Calculated properties

r2SCAN and r2SCAN+rVV10 gives lanthanum gallium selenide (La₅GaSe₈) in I-4, no. 82 a maximum Pockels coefficient r_max of 1.41 pm/V, a maximum n³r of 38.9 pm/V and a maximum electro-optic figure of merit n³r/ε (ε along the field) of 1.52 pm/V.